Simulation summary

When ZrWMo₂S₈ (P6̄m2) is calculated with HISS+SOC, the DOS within ~0.4 eV of E_F is 0.095 states/eV per atom.

We ran MACE-MPA-0 (machine-learned potential) on MgLa₂SiO₆ (I4/m) and found that its average volume per atom is 11.3 Å³/atom.

When a neutral tellurium antisite on the lead site (site 4 of 4) in ordered PbS₀.₁₂₅Te₀.₈₇₅ (P1̄) (32-atom cell) is calculated with SOGGA, the calculated largest energy gap near the Fermi level is 0.221 eV and the calculated highest occupied to lowest unoccupied eigenvalue gap is 0.221 eV.

When neutral interstitial krypton in Zr₂CuAs₄ (P4̄m2) (28-atom cell, from the pure elements) is calculated with r2SCAN, the formation energy E_f is 6.64 eV.

When Sr₂Na₄Se₃S (Cm) is calculated with PBEsol, the density is 3.371 g cm⁻³, the mean nearest-neighbour distance is 2.862 Å, the a is 16.75 Å, the unit-cell edge length b is 4.540 Å, the c is 7.866 Å and the conventional-cell β is 118.0 °.

When Hf₆MnAsP (P6̄) is calculated with r2SCAN (remark: doubtful: it includes the strain energy of another functional's geometry), the ΔH_f is -0.65 eV/atom.

When a substitutional bromine impurity at the selenium site in NaAg₂TlSe₂ (P3̄m1) (1 in 18) is calculated with HSE06 (remark: doubtful: it includes the strain energy of another functional's geometry), the substitution energy is 0.49 eV.

When an isolated sheet of TiS₅ (Cmcm) (1 layer) is calculated with HSE06+D3(BJ), the cleaving energy is 0.51 J m-2.

We ran SevenNet-l3i5 (machine-learned potential) on a neutral Cu vacancy in Ni7Cu2 (P-31m) (27-atom cell, Ni-rich) and found that its formation energy E_f is 1.29 eV.

We ran LDA on a substitutional nickel impurity at the rhodium site in IrRhZnAl (F4̄3m) (1 in 8) (remark: doubtful: it includes the strain energy of another functional's geometry) and found that its substitution energy is 0.49 eV.

We ran HSE06 on the (001) facet of InRhO₃ perovskite (10.5 Å film) and found that its VBM depth below vacuum is 5.90 eV.

When In5Al2P7 (P1) is calculated with PBEsol, the calculated largest energy gap near the Fermi level is 1.171 eV and the calculated highest occupied to lowest unoccupied eigenvalue gap is 1.171 eV.